At the r2SCAN level, TaWCN (Pmm2) (remark: doubtful) shows an e-ph coupling constant of 0.096 and an average distance an electron travels between collisions at 300 K of 41.58 nm. According to HISS, Mn3Pb (Fm-3m) (remark: not the ground state) has a mean atomic volume of 22 Å³ per atom. At the LDA level, CdZn5SSe5 (Cm) shows a mean atomic volume of 22 Å³ per atom. At the PBE0 level, ordered SbP0.75As1.25Al (Cm) shows a theoretical electronic band gap of 1.0 eV. According to GFN1-xTB (tight binding), SnSi3CGe3 (R3m) has a lowest zone-center optical phonon frequency (negative if imaginary) of 48.00 1/cm. At the LDA level, CdGe2Br6 (C2/m) shows an electron band mass of 0.44 m₀. According to HSE06, TiTaGaC (P-3m1) (-1.5% (0001) biaxial strain) has a theoretical electronic band gap of 0.0 eV. According to r2SCAN, RbRhO2 (R-3m) has an a of 3.243 Å, a length of lattice vector c of 17.87 Å, a D_calc of 6.742 g cm⁻³ and an average distance from each atom to its closest neighbor of 2.264 Å. At the PBEsol level, B2NP (I-42d) (-1% uniaxial strain along [100]) shows an E_strained − E_unstrained of 1.227 meV atom⁻¹ and a uniaxial stress σ (positive in tension) of -4.443 GPa. According to PBEsol, ZnGaAsS (R3m) has a mean atomic volume of 21 Å³ per atom. According to HSE06, WCu2 (P6/mmm) (on the lattice of TiCu2) (remark: without LO-TO splitting) has a highest-frequency Γ mode without LO–TO splitting of 237 1/cm. At the HSE06 level, Pb4SnS5 (R-3m) shows a D_calc of 7.028 g cm⁻³, an average distance from each atom to its closest neighbor of 2.962 Å, an a of 4.199 Å, a length of lattice vector c of 51.43 Å and an average nearest-neighbor distance at the 6-coordinate S site of 2.969 Å.